First-principles data

AM05 gives Ag1 Ni1 O2 [C2/c, monoclinic] (remark: doubtful: it includes the strain energy of another functional's geometry) an enthalpy of formation of -0.6 eV atom⁻¹.

r2SCAN+D3(BJ) gives ReMo3S7Se [P3m1] an enthalpy of formation of -0.9 eV atom⁻¹.

r2SCAN+rVV10 predicts that Ca1 Nb2 O6 Sr1 [I4̄2m, tetragonal] (remark: doubtful: it includes the strain energy of another functional's geometry) has an enthalpy of formation of -3.2 eV atom⁻¹.

MACE-MPA-0 (machine-learned potential) predicts that Mg6 S1 Se5 [P6̄2m, hexagonal] has an enthalpy of formation of -1.3 eV atom⁻¹.

PET-MAD-S 1.6 (machine-learned potential) predicts that Cd5 S1 Se1 Te3 [R3m, rhombohedral] has an enthalpy of formation of -0.6 eV atom⁻¹.

DFT-LDA predicts that Cu1 Rh2 Te4 [Fd3̄m, cubic] has an enthalpy of formation of -0.3 eV atom⁻¹.

PET-OMat-S+D3(BJ) (machine-learned potential) predicts that C10H12N2 [P-1] (remark: doubtful: it relaxed to a cell whose proportions differ from the given one's by over 8%) has an enthalpy of formation of -0.1 eV atom⁻¹.

r²SCAN predicts that Al2 Ga3 In1 Mn6 [Cm, monoclinic] has an enthalpy of formation of -0.2 eV atom⁻¹.

SevenNet-0 (machine-learned potential) gives Ni3 Pt1 Sb4 Ti3 [Cm, monoclinic] an enthalpy of formation of -0.6 eV atom⁻¹.

BEEF-vdW gives Se5 Sn4 Te3 Zn4 [Cmm2, orthorhombic] (ordered Cmm2 structure with 58% unlike-atom pairs) (remark: doubtful: it includes the strain energy of another functional's geometry) an enthalpy of formation of -0.4 eV atom⁻¹.

AM05 predicts that Ag2 Mn1 Sn1 [Fm3̄m, cubic] (remark: doubtful: it includes the strain energy of another functional's geometry) has an enthalpy of formation of 0.2 eV atom⁻¹.

GAM gives Mo4 S1 Sn1 Te9 [Cm, monoclinic] (remark: doubtful: it includes the strain energy of another functional's geometry) an enthalpy of formation of 0.1 eV atom⁻¹.

PET-OMat-S (machine-learned potential) predicts that Al2 Co3 Ga2 [R3̄m, rhombohedral] has an enthalpy of formation of -0.4 eV atom⁻¹.

SCAN+rVV10 predicts that Cr1 Mo3 N4 [R3̄m, rhombohedral] (remark: doubtful: it includes the strain energy of another functional's geometry) has an enthalpy of formation of -0.4 eV atom⁻¹.

HSE06+D3(BJ) predicts that SnZnS2 [P3m1] has an enthalpy of formation of -0.6 eV atom⁻¹.

GGA-PBEsol gives Be1 Hg2 Te4 Zn1 [P4̄m2, tetragonal] an enthalpy of formation of -0.2 eV atom⁻¹.

RPA@r2SCAN gives Cs1 F3 Mg1 [Pm3̄m, cubic] (relaxed from Pm-3m) an enthalpy of formation of -3.5 eV atom⁻¹.

rSCAN gives Ba3 Cu4 O8 Sr1 [Cm, monoclinic] (remark: doubtful: it includes the strain energy of another functional's geometry) an enthalpy of formation of -1.9 eV atom⁻¹.

MACE-MPA-0 (machine-learned potential) predicts that Na3BrI2 [Cc] has an enthalpy of formation of -1.4 eV atom⁻¹.

GGA-PBEsol predicts that Ag1 Co1 La2 [P2/m, monoclinic] has an enthalpy of formation of -0.1 eV atom⁻¹.

BEEF-vdW gives Zr3Te2Se [C2/m] an enthalpy of formation of -1.0 eV atom⁻¹.

rev-vdW-DF2 predicts that GeGaSbSe [P3m1] has an enthalpy of formation of -0.2 eV atom⁻¹.

GGA-PBEsol gives C4 O1 Sn5 [R3̄m, rhombohedral] an enthalpy of formation of 0.7 eV atom⁻¹.

DFT-LDA predicts that Al3 Fe1 Ga3 Mg2 [P6̄2m, hexagonal] (remark: doubtful: it includes the strain energy of another functional's geometry) has an enthalpy of formation of 0.0 eV atom⁻¹.